formula, symmetry, functional, HSE06 mismatch in average coefficient of linear thermal expansion at 300 K against a target of 17 × 10⁻⁶/K [ppm/K]
double perovskite lanthanum magnesium titanate, -, derived from first-order quasi-harmonic phonons in HSE06 (with r²SCAN's k-mesh correction), 8.54
ordered In0.5Al0.5Sb, #115, derived from first-order quasi-harmonic phonons in HSE06 (with r²SCAN's k-mesh correction), 11.89
Mg2CdO3, Cmc21, derived from first-order quasi-harmonic phonons in HSE06 (with r²SCAN's k-mesh correction), 12.08
ordered Mg0.5Zn0.5O, #156, derived from first-order quasi-harmonic phonons in HSE06 (with r²SCAN's k-mesh correction), 12.23